Computed values

the reaction CNH* → NH* + C* on Si-terminated tetragonal MoSi2(112); harmonic transition-state theory on r2SCAN+rVV10//rev-vdW-DF2 (remark: the same calculation in rev-vdW-DF2 missed its lab check on barriers; the surface itself rearranges; the barrier may be too low, as DFT didn't follow the whole path); log10 of the reverse rate coefficient in s⁻¹ per surface site at 300 °C, for unit coverages of the reacting species: 2.6
gas-phase reaction InMe2(iBu) → InHMe2 + Me2C=CH2; transition-state theory on ωB97M(2)//PBE0-D3(BJ) (remark: not checked against measurements); base-10 logarithm of the high-pressure limiting rate constant (in s⁻¹) at 200 °C: -2.6; base-10 logarithm of the high-pressure limiting rate constant (in s⁻¹) at 300 °C: 0.1; base-10 logarithm of the high-pressure limiting rate constant (in s⁻¹) at 400 °C: 2.0
Rh(111) surface reaction cyclo[CH2CH2CH2CHCHCH]* → 1,3-cyclohexadiene* + H*, chd: 1,3-cyclohexadiene; rev-vdW-DF2 (remark: this method missed its lab check); activation barrier relative to the adsorbed reactant: 0.50 eV
Ti2AlC [P63/mmc], B trapped at a vacancy of C, B next to 6 Ti, including the vacancy's formation, B taken from α-rhombohedral B, removed C referred to the pure element; RPBE on rescaled r2SCAN geometries (remark: not checked against measurements); dissolution energy neglecting zero-point vibrations: 1.43 eV
O vacancy in amorphous In–Ga–Zn–O with a cation ratio In:Ga:Zn of 5:1:6, E_F at CBM, ½O2 as reference state, 162-atom structure no. 3; DD-PBE0 (remark: a learned potential made the glass; not checked against measurements); min. E_f over sites (charge state +2): 2.14 eV; min. E_f over sites (charge state 0): 2.40 eV
free pair of neutral silicon and rhenium atoms, lowest-lying state found, measured from the free-atom dissociation limit; scalar-relativistic LDA (remark: not checked against measurements); E_int at R = 0.25 Å: 9784.5 eV; E_int at R = 0.3 Å: 6226.8 eV; E_int at R = 0.35 Å: 4168.3 eV; E_int at R = 0.4 Å: 2897.6 eV; E_int at R = 0.45 Å: 2059.2 eV; E_int at R = 0.5 Å: 1482.8 eV
I atom loss from gaseous NiOI to form NiO; r2SCAN-D4//ωB97X-D3(BJ) (remark: not checked against measurements); BDE at 0 K: 2.56 eV
gaseous C2HF3, name: trifluoroethylene; ωB97M-V//ωB97X-D3(BJ) (remark: the ion is at best metastable); carbon 2p content of the orbital containing the added electron in the relaxed negative ion: 63 %; carbon 2s content of the orbital containing the added electron in the relaxed negative ion: 13 %; fluorine 2p content of the orbital containing the added electron in the relaxed negative ion: 12 %; residual weight of the relaxed anion's extra-electron orbital after projecting out the occupied free-atom shells: 12 %; RMS radius of the excess-electron orbital in the relaxed anion: 1.8 Å
a free-standing (001) film of 6 cation layers cut from polar orthorhombic (Pca21) HfO2, polar axis c, with 2 H2O taken up on each face per 26 Å² cell, faces named by its polarization as cut; LDA on r2SCAN+rVV10 geometries (remark: not checked against measurements; the film left that phase as it relaxed, and what it became depends on the search); slab energy in excess of the bulk crystal and free H2O at 0 K, divided by the total area of both surfaces: -0.726 J m-2; energy with respect to the bulk monoclinic (P21/c) phase and isolated H2O at 0 K: -149.4 meV per cation
gas-phase dissociative electron attachment e⁻ + TaMe4 → TaMe3 + CH3⁻; B2GP-PLYP-D3(BJ)//ωB97X-D3(BJ) (remark: not checked against measurements; a structure keeps a stray imaginary mode; a ground state's spin is unsure); thermochemical threshold E_th(0 K): 3.09 eV
1L MoS2, fluorine-for-sulfur substitution, 1.4 atoms/nm², lateral cell area of 1.40 nm²; rev-vdW-DF2//r2SCAN+rVV10; ΔE_vac vs. the unmodified surface (referenced to the potential deep in the slab): 0.07 eV
otherwise H-covered Ge(110), band of the bend of GeH bonded to three Ge (6 modes per cell) at the reacting site after the step Si2H6(g) → Si2H5* + H* (at two bonded surface atoms (bare Ge and bare Ge)), 1.4 nm² cell; rev-vdW-DF2 (remark: not checked against measurements; the product may have lower forms); surface-normal component of the infrared intensity per cell: 3.1 km/mol
free pair of neutral hydrogen and molybdenum atoms, lowest-lying state found, classical elastic scattering, repulsive part of the interaction, vs. relative kinetic energy; scalar-relativistic LDA (remark: not checked against measurements); transport cross section at 100 eV: 1.09 Å²; transport cross section at 300 eV: 0.511 Å²; transport cross section at 1000 eV: 0.172 Å²; transport cross section at 3000 eV: 0.0543 Å²
rutile germanium dioxide [P4_2/mnm], N hopping between interstitial positions, path: the lowest for long-range travel, charge -1; r2SCAN (remark: not checked against measurements); migration barrier: 2.06 eV; migration volume (positive if pressure raises the barrier): -3.0 Å3; strain derivative of the migration barrier for biaxial strain in the (001) plane (tensile positive): 197 meV/%; smallest signed change in migration barrier per unit tensile strain over all orientations, uniaxial stress along [100]: 26 meV/%; upper limit over orientations of the slope of hopping barrier versus tensile strain, uniaxial loading along [100]: 78 meV/%
the reaction Al(CH3CH(CH2)CH3)3F* → Al(CH3CH(CH2)CH3)3* + F* on Al-terminated Al3Ti(110); r2SCAN+rVV10//rev-vdW-DF2 (remark: the same calculation in rev-vdW-DF2 missed its lab check; only an estimate, as no saddle converged); activation barrier relative to the adsorbed reactant: 0.91 eV
an intermediate of the gas-phase ligand exchange MoH2Cp2 + Al(CH3)3 → MoH2(CH3)Cp + Al(CH3)2Cp, singlet, with both the old and the new bonds; ωB97X-D3(BJ); Al–C separation for the bond created by the reaction: 2.18 Å; Mayer bond order (MBO) of the Al–C bond created during the reaction: 0.76
monoclinic P21/c ZrO2 co-doped with Ba (6.25%) and W (6.25%) on the cation sublattice, 0 GPa, Zr28Ba2W2O64 quasirandom supercell, single configuration; LDA; mean static k value at fixed strain: 23.9; lowest eigenvalue of the clamped static dielectric tensor: 19.7; intermediate principal clamped static permittivity ε^S: 24.1; highest principal static relative permittivity at constant strain: 28.0
amorphous InGaZnO4 of low density (5.24 g/cm³), In atom (bonded to 4 O; to 5 O without the defect; 2.45 Å from the defect) at an O vacancy (charge 0; the missing O was bonded to 2 In and 1 Ga; nearest metals In at 2.4 Å, In at 2.5 Å, Ga at 3.1 Å, Ga at 3.4 Å and In at 3.5 Å); HSE06 on r2SCAN geometries (remark: such values missed their lab check, which had only other elements; a learned potential made the glass); C_Q (e²qQ/h) of ¹¹⁵In: 354 MHz
a Ge dangling bond (backed by two Ge and one O) near the interface of Al2O3 on Ge(001), 0.9 Å into the Ge from interface 1, the upper (001) face of Ge against Al2O3, total charge 0, reaction: Ge• + H2 → Ge-H + H; r2SCAN (remark: one path at one site in one model; the released atom ends up bonded, not free; not checked against measurements); forward activation energy: 0.64 eV
amorphous In-Ga-Zn-O (In:Ga:Zn = 3:1:2), O atom (of a hydroxyl; neighbours In at 2.32 Å (which has 6 O), In at 2.34 Å (6 O), In at 2.36 Å (6 O); H at 0.972 Å; 0.97 Å from the defect) at interstitial H (charge +1; as a hydroxyl; nearest metals In at 2.6 Å, In at 2.6 Å, In at 2.7 Å, In at 3.1 Å and In at 3.3 Å), 1 eV smearing, energy calibration from the experimental ZnO peak position; LAK with a full core hole on r2SCAN geometries (remark: not checked against measurements; a learned potential made the glass); oxygen K-edge photoabsorption cross section at peak 1 of 3: 1.67 Mb; O K-edge XAS peak cross-section (peak 2 of 3): 0.74 Mb; σ_peak (O K-edge XAS, peak 3 of 3): 0.67 Mb
SiHCl* → SiCl* + H* on Si/Ti-terminated Ti5Si3(0001); RPBE//rev-vdW-DF2 (remark: not checked against measurements; the program warned about an electronic state; its magnetic state may differ from rev-vdW-DF2's); reaction energy relative to isolated adsorbed species, without coadsorbate interactions: -0.45 eV
CH2NH* → CH2N* + H* on N/Ti-terminated TiN(100); harmonic transition-state theory on RPBE//rev-vdW-DF2; log10 of the forward rate constant in s⁻¹ at 200 °C: 2.6; log10 of the forward rate constant in s⁻¹ at 300 °C: 4.4; log10 of the forward rate constant in s⁻¹ at 400 °C: 5.7; log10 of the reverse rate coefficient in s⁻¹ per surface site at 300 °C, for unit coverages of the reacting species: 7.7; log10 of the reactive sticking coefficient at 300 °C: -8.3
zinc-blende GaAs [F-43m], Cd on Ga's site; DD-RSH-CAM (remark: this method missed its lab check); maximum stable charge state, q_max: 0.00 e; q_min (lowest stable charge state): -1 e
free pair of neutral carbon and rhodium atoms, lowest-lying state found, classical elastic scattering, repulsive part of the interaction, vs. relative kinetic energy; scalar-relativistic r2SCAN (remark: not checked against measurements); transport cross section at 100 eV: 2.28 Å²; transport cross section at 300 eV: 1.43 Å²; transport cross section at 1000 eV: 0.695 Å²; transport cross section at 3000 eV: 0.306 Å²
gas-phase reaction Hf(N(CH3)2)3Cp + SiH3OH → Hf(N(CH3)2)3(OSiH3) + CpH, second reactant: a molecular model of a lone silanol, in its smallest model; surface modeled: silica; PW6B95-D3(BJ)//ωB97X-D3(BJ) (remark: not checked against measurements); heat of reaction ΔH at 298 K: -7.5 kJ mol⁻¹
fluorinated bixbyite In2O3(111), with 3.4 F per nm², reaction In* + 3 F* + HCl(g) → In vacancy + InF2Cl(g) + HF(g) at a top In atom (originally bonded to 3 O and 3 F), 1.78 nm² cell; ωB97M-V//r2SCAN+rVV10 (remark: r2SCAN+rVV10 missed its lab check on which materials etch); ΔE_rxn per atom removed (overall reaction): 6.01 eV
gas-phase reaction V(NtBu)(OEt)3 → V(NtBu)(OEt)2 + OEt; a collision-limit estimate on PBE0-D3(BJ) (remark: not checked against measurements); upper bound on log10(k∞/s⁻¹) at 200 °C: -15.0; upper bound on log10(k∞/s⁻¹) at 300 °C: -8.5; upper bound on log10(k∞/s⁻¹) at 400 °C: -4.0
otherwise hydrogen-terminated Si(001) 2x1 surface, reaction SiH2Cl2(g) → SiH2Cl* + Cl* (dissociative adsorption) at neighbouring atoms of two dimers in one row (bare Si and bare Si), 2.36 nm² slab cell; transition-state theory on HSE06-D3(BJ)//r2SCAN+rVV10 (remark: r2SCAN+rVV10 missed its lab check on barriers); log10 k_ads→TS (k in s⁻¹) at 800 °C: 10.6; log10 k_ads→TS (k in s⁻¹) at 1000 °C: 10.8
N on O's site in amorphous In-Ga-Zn oxide (In:Ga:Zn = 5:1:3), at an O site originally bonded to Zn at 1.91 Å, Zn at 1.98 Å, In at 2.16 Å, In at 2.23 Å, Fermi level at the conduction band minimum, against ½N2 and ½O2; DD-PBE0 (remark: a learned potential made the glass; not checked against measurements, and a related check on crystals missed; one site in one model); energy of formation for charge state +1: 5.78 eV; energy of formation for charge state -1: 3.47 eV
Al-doped polar orthorhombic Hf0.5Zr0.5O2 (Pca2₁) with Al on 6.25% of cation sites and charge-compensating vacancies on 1.56% of O sites, (001) film, equibiaxial strain +2%, one SQS realization, cell contents Hf15Zr15Al2O63; r2SCAN+rVV10; average QTAIM atomic charge of Al: 2.59 e; average QTAIM atomic charge of Hf: 2.73 e; average QTAIM atomic charge of Zr: 2.69 e; average QTAIM atomic charge of O: -1.37 e
gas-phase reaction SiCl3(NEt2) → SiCl3 + NEt2; r2SCAN-D4//PBE0-D3(BJ) (remark: not checked against measurements); reaction enthalpy for bond cleavage at 298 K: 365.9 kJ mol⁻¹
Co at the Σ7(321)[-111] symmetric tilt GB in bcc W, dopant on W site, 5.32 dopant atoms/nm²; r2SCAN + Landauer transport (remark: this method missed its lab check on pure metals' clean boundaries; the solute changed the boundary's structure; what a magnetic solute adds depends strongly on the functional; the functionals differ on the solute's moment; may not be converged); spin-up areal resistance: 3.14 fΩ m²; AR_↓: 2.96 fΩ m²